Calculations on Ge2Si (space group I-4m2) (-2% biaxial strain in the (110) plane) with DFT (LDA) yield a mean atomic volume of 21.0 Å³/atom.